According to PET-OMAD-S+D3(BJ) (machine-learned potential), ordered In0.5Ga0.5Sb in No. 156 has a C44 of 18.67 GPa.
At the MACE-MPA-0 (machine-learned potential) level, Sc2InGaO6 in No. 146 shows a C44 of 70.76 GPa, an isotropic Poisson ratio (VRH) of 0.309, an aggregate compressional wave velocity VP of 7.109 km s⁻¹, a speed of sound (shear waves, polycrystal) of 3.734 km s⁻¹ and a Debye characteristic temperature from elastic data of 545.9 K.
At the PET-MAD-S 1.6 (machine-learned potential) level, Li2BiNbO6 in No. 146 shows a C44 of 94.91 GPa.
According to PET-OMAD-S (machine-learned potential), TiMoN2 in No. 187 has a C44 of 76.74 GPa, an isotropic Poisson ratio (VRH) of 0.355, an aggregate compressional wave velocity VP of 7.513 km s⁻¹, a speed of sound (shear waves, polycrystal) of 3.565 km s⁻¹ and a Debye characteristic temperature from elastic data of 534.7 K.
According to PET-OMat-S (machine-learned potential), ordered Hg0.2Cd0.8S in No. 160 has a C44 of 15.13 GPa, an isotropic Poisson ratio (VRH) of 0.351, an aggregate compressional wave velocity VP of 3.845 km s⁻¹, a speed of sound (shear waves, polycrystal) of 1.840 km s⁻¹ and a Debye characteristic temperature from elastic data of 207.1 K.
According to MACE-MPA-0 (machine-learned potential), BaSrIrO4 in No. 107 has a C44 of 41.65 GPa, an isotropic Poisson ratio (VRH) of 0.318, an aggregate compressional wave velocity VP of 4.824 km s⁻¹, a speed of sound (shear waves, polycrystal) of 2.493 km s⁻¹ and a Debye characteristic temperature from elastic data of 336.1 K.
According to MACE-MPA-0+D3(BJ) (machine-learned potential), KLaHf2O6 in No. 123 has a C44 of 77.65 GPa, an isotropic Poisson ratio (VRH) of 0.280, an aggregate compressional wave velocity VP of 6.297 km s⁻¹, a speed of sound (shear waves, polycrystal) of 3.484 km s⁻¹ and a Debye characteristic temperature from elastic data of 481.8 K.
At the MACE-MPA-0 (machine-learned potential) level, Zn4ZrP2Bi2 in No. 123 shows a C44 of 16.71 GPa.